ZnBiLaO4 [Pca21] / r2SCAN+rVV10 / theoretical band gap E_g 0.90 eV
Ge3SiTe5 [P-3] / PET-MAD, harmonic, on a structure that the potential relaxed and DFT didn't / lowest zone-center optical phonon frequency (MLIP, imaginary shown as negative) 9 cm⁻¹ / maximum phonon frequency at Γ from a machine-learned interatomic potential (no NAC) 463 cm⁻¹ / lowest cell-doubling zone-boundary phonon frequency (MLIP, imaginary modes shown as negative) 5 cm⁻¹ / largest imaginary phonon frequency from a machine-learning potential (given as negative, 0 if none) 0 cm⁻¹ / phonon ω_max (MLIP) 465 cm⁻¹ / average phonon frequency from a machine-learning interatomic potential 128 cm⁻¹